- zinc-blende silicon carbide: PBE relative energy vs. the R3m polymorph 0.36 meV/atom